DFT results

r²SCAN gives niobium trialuminide (NbAl$_{3}$) (No. 139) (D022 structure, in tension along [001], other stresses relaxed) (remark: past the first instability in r2SCAN) an interatomic distance for the most elongated Al–Al neighbor pair under 17.5% tensile strain of 3.150 angstrom, an interatomic distance for the most elongated Al–Al neighbor pair under 20% tensile strain of 3.192 angstrom, an interatomic distance for the most elongated Al–Al neighbor pair under 22.5% tensile strain of 3.234 angstrom, an interatomic distance for the most elongated Al–Al neighbor pair under 25% tensile strain of 3.276 angstrom, an interatomic distance for the most elongated Al–Al neighbor pair under 27.5% tensile strain of 3.319 angstrom and an interatomic distance for the most elongated Al–Al neighbor pair under 30% tensile strain of 3.362 angstrom.